First-principles data

r2SCAN+U predicts that V₂OF₈ [P2/c, No. 13] has an enthalpy of formation of -2.73 eV/atom.

r2SCAN+rVV10 gives ordered Mg₀.₅Zn₀.₅Se₀.₅S₀.₅ [P3m1, No. 156] a net magnetization of 0.00 μ_B/atom.

r²SCAN predicts that ordered Sr₀.₇₅Ca₀.₂₅S [Cmmm, No. 65] has a shear modulus of elasticity of 37 GPa and a Young's modulus of elasticity of 90 GPa.

r²SCAN predicts that ordered K₀.₅Na₀.₅OH [I4/mcm, No. 140] has a cell volume per atom of 11.8 Å³ per atom.